First-principles data

According to TM, neutral interstitial Pd in PdBaSbO6 [No. 149] (27-atom host supercell, chemical potentials taken from the elemental phases) (remark: doubtful: it includes the strain energy of another functional's geometry) has a defect formation energy of -2.2 eV.